| compound | symmetry | case | theory | remark | result |
|---|---|---|---|---|---|
| GeSb$_2$SeTe$_3$ | - | Cl$_\text{Te}$ defect (next to 3 Ge and 3 Sb) in a sheet, 1 out of 12 | DFT-PBEsol | doubtful: the moment doesn't fit the electron count, so bands are partly filled on this k-mesh | total spin magnetic moment of the cell 0.520 μ_B; maximum spin magnetic moment on a single atom 0.025 μ_B |
| RhIrO4 | Cmmm | neutral Ir vacancy, 24-atom cell, from the pure elements | revPBE | doubtful: it includes the strain energy of another functional's geometry | E$_{form}$ 3.88 eV |
| monoclinic Ni$_3$Sn$_2$Sb$_2$ | C2/m | (001) facet, film 15.3 angstroms in thickness | DFT-PBEsol | - | surface energy 0.87 J m⁻² |
| rhombohedral Ru$_4$Ge$_3$Si | R3 | neutral Ru$_\text{Si}$ defect, 32 atoms/cell | optB88-vdW | - | computed energy separation between the highest filled and lowest empty states 0.000 eV |